First-principles data

| Formula | System | Method | Remark | Result |
|---|---|---|---|---|
| amorphous HfO2 with 6.7 OH per nm² | SiH3Cl adsorbed, 1.19 nm² cell | transition-state theory on rev-vdW-DF2//r2SCAN+rVV10 | not checked against measurements; one patch of a glass that a learned potential made | base-10 logarithm of the rate constant for desorption of the intact molecule in s⁻¹ at 150 °C 12.1 |
| O-terminated TiN(111) with 1 ML O on the sites of the next N layer and H on 1/3 of the O atoms | reaction Ru(PhEt)(Et-chd) → Ru(PhEt)* + Et-chd (with further changes of bonds; Ru(PhEt)(Et-chd) = (1-ethyl-1,4-cyclohexadiene)(ethylbenzene)ruthenium), lateral cell area: 0.93 nm² | rev-vdW-DF2//r2SCAN+rVV10 | not checked against measurements; other bonds change too | reaction energy between isolated reactants and isolated products 0.50 eV |
| clean W(110) | MoO2Br2 adsorbed on a full inhibitor layer of aniline (bound by aniline → C6H6N* + ½ H2; 2.7 per nm²), less one molecule per cell,, lateral cell area: 1.48 nm² | rev-vdW-DF2//r2SCAN+rVV10 | not checked against measurements | adsorption energy for molecular (undissociated) adsorption, negative if favourable -5.27 eV |
| non-crystalline SiO₂ with 4.1 surface OH groups per square nanometer | reaction O-[C10H23Si]* + HfCl4 → O-HfCl3* + [C10H23Si]Cl at a full inhibitor layer of (dimethylamino)dimethyl(octyl)silane (bound by SiMe2(nOct)(NMe2) + H* → SiC10H23* + C2H7N; 2.8 per nm²), less one molecule per cell,, 10 Pa gas pressure, 1.45 nm² cell | transition-state theory on optB88-vdW//r2SCAN+rVV10 | not checked against measurements; an unconfirmed saddle; one patch of a glass that a learned potential made; the reference layer relaxed to a lower form; the slab has a lower form; with estimated vibrations | log10 of the forward rate constant from the adsorbed state (s⁻¹) at 250 °C -7.4 |
| clean Cu(111) | reaction [C2H3O2]* + Hf(OiPr)4 → OiPr* + [C2H3O2]Hf(OiPr)3* (Hf(OiPr)4 = tetraisopropoxohafnium) at a full inhibitor layer of acetic acid (bound by AcOH → C2H3O2* + ½ H2; 6.7 per nm²), less one molecule per cell,, lateral cell area: 1.48 nm² | r2SCAN+rVV10 | an unconfirmed saddle | min of the two reacting Hf-O distances at the TS 2.11 Å; longer forming-or-breaking Hf-O distance at the TS 3.07 Å; reacting O-Cu distance at the transition state 1.96 Å |